Calculated properties

Task: estimate the optB88-vdW result for WTaN (P31m).
Answer: average DOS within approximately ±0.2 eV of the Fermi level 0.489 states/eV per atom

Task: estimate the DFT-PBEsol result for ZnRhHfSc (P4mm).
Answer: average DOS within approximately ±0.2 eV of the Fermi level 0.796 states/eV per atom, average Fermi velocity 3.208 10⁵ m/s, VRH shear modulus G 41.55 GPa, polycrystalline Young's modulus (Hill) 111.9 GPa, C11 147.0 GPa and C12 115.6 GPa